Simulation summary

According to r2SCAN+rVV10, Tl4TeSe4 in C2/m has a density of states at the Fermi level of 0.007 per eV per atom.
At the r2SCAN+rVV10 level, triclinic C14H18N12NiO8 in P-1, #2 shows an E(VB) − E(VB−1) in the spin channel of the valence-band maximum of 0.16 eV and an energy offset to the valence-band maximum of the other spin channel of 0.30 eV.